DFT results

* Pu3HgTl4O12 (#12): r²SCAN+U formation energy per atom -1.86 eV/atom
* Ce5PuN6 (C2/m): r²SCAN formation energy per atom -1.67 eV/atom